First-principles data

r2SCAN+U run on Ba₃Fe₂PtO₉ (space group P6₃mc) (remark: without LO-TO splitting) finished: top zone-centre optical mode = 684 1/cm
DFT-r2SCAN run on gadolinium niobate (space group P2/c) (remark: without LO-TO splitting) finished: top zone-centre optical mode = 799 1/cm
r2SCAN+U+rVV10 run on VF₃·3H₂O (space group R3m) (remark: without LO-TO splitting) finished: top zone-centre optical mode = 3335 1/cm
DFT-r2SCAN run on BaSiF6 (space group R-3m) (remark: has imaginary modes; without LO-TO splitting) finished: top zone-centre optical mode = 715 1/cm
DFT-r2SCAN run on BiMg₂SbO₆ (space group R3) (remark: without LO-TO splitting) finished: top zone-centre optical mode = 668 1/cm
DFT-r2SCAN run on calcium peroxide (space group C2/c) (remark: without LO-TO splitting) finished: top zone-centre optical mode = 892 1/cm
r2SCAN+U run on antifluorite Li₆CoO₄ (remark: without LO-TO splitting) finished: top zone-centre optical mode = 696 1/cm
DFT-r2SCAN run on K₄P₂O₆·4H₂O (space group Cc) (remark: without LO-TO splitting) finished: top zone-centre optical mode = 3430 1/cm